First-principles data

[r²SCAN+rVV10] tetragonal CuInTe2 (copper indium telluride) (P41212): total magnetic moment per atom = 0.00 μB/atom
[DFT-r2SCAN] tetragonal V6TcRh(116) slab (I4/mmm): work function φ = 4.35 eV
[DFT-r2SCAN] TiVO3 (R-3): volume = 10.3 Å³ per atom
[DFT-r2SCAN] trigonal LiCu3Rh6O12 (P-31m): ρ = 6.58 g cm⁻³, energy above the lowest-energy combination of other phases = 57 meV atom⁻¹, cohesion energy = 4.54 eV atom⁻¹, N(E_F) = 0.43 per eV per atom
[DFT-r2SCAN] monoclinic Sn2Cl3F5 (C2/c): calculated VBM–CBM gap = 3.26 eV
[r²SCAN+rVV10] monoclinic V2W8Mo2O35(001) slab (C2): semilocal electron affinity χ = E_vac − E_C = 7.07 eV, ionisation energy I at the semilocal level = 9.17 eV
[DFT-r2SCAN] tetragonal Pb2ZnSi2O7 (P42/mnm): shear elastic modulus = 28 GPa, Young modulus = 77 GPa
[DFT-r2SCAN] monoclinic Ta5WCrC5 (Cm): ΔH_f = -0.46 eV atom⁻¹